Calculated properties

LDA predicts that LaAuO2 [R-3m, No. 166] has an enthalpy of formation of -2.43 eV/atom.

PET-MAD-S 1.6 (machine-learned potential) gives LuInF4 [C2/c, No. 15] a compression modulus of 16 GPa.

HSE06 gives Mg2SnPbS2Se2 [Cm, No. 8] a maximum zone-centre vibrational frequency of the computational cell of 305.4 cm^-1 and an enthalpy of mixing ΔH_mix from the C2/m end members MgPbSSe and MgSnSSe of 1.267 meV atom⁻¹.

PBEsol gives Cd4S2SeTe [P3m1, No. 156] an isotropic shear modulus μ (Hill approximation) of 14.98 GPa, a Young's modulus E in the Hill approximation of 40.99 GPa, a C11 of 72.84 GPa, a C12 of 44.39 GPa, a C13 of 37.01 GPa and a C33 of 83.96 GPa.